DFT results

Calculations on I on Te's site in Mg3CdTe4 in P-43m (an ordered alloy) with HSE yield a closest iodine–magnesium distance, charge state -1 of 2.78 Å and an iodine displacement from the lattice site in the -1 charge state of 0.58 Å.